DFT results

| compound | symmetry | theory | formation energy [eV/atom] | experimental value |
|---|---|---|---|---|
| monoclinic ordered Cu2Cd0.875Zn0.125SiS4 | Cm, monoclinic | HSE06 | -0.66 | - |
| rhombohedral Gd | R-3m, rhombohedral | r²SCAN | 0.02 | - |
| rhombohedral Nd2GaTe | R-3m, rhombohedral | r²SCAN | -1.15 | - |
| triclinic SrHgAs2O7 | P-1, triclinic | r²SCAN | -1.66 | - |
| LiNbO3-type ZnSnO3 | - | r2SCAN+rVV10 | -1.81 | - |
| orthorhombic ordered Ca3Mg0.875Hg0.125O4 | Fmmm, orthorhombic | r2SCAN0 | -2.99 | - |
| orthorhombic Nb2C | Pnma, orthorhombic | r²SCAN | -0.59 | Nb2C (α, orthorhombic): formation enthalpy -191.5 kJ/mol |
| Sr8Pt7TiTe8O48 | P312 | r2SCANh | -1.68 | - |
| ThTe2Br2 | C2/m | r2SCAN+rVV10 | -1.43 | - |
| triclinic LuBi15O24 | P1, triclinic | r2SCANh | -1.38 | - |
| Zn3As2O6 | Pbam | r²SCAN | -1.52 | - |
| α-WB | - | r²SCAN | -0.38 | formation enthalpy -63 kJ/mol (α, tetragonal Bg α-MoB-type, 298 K) |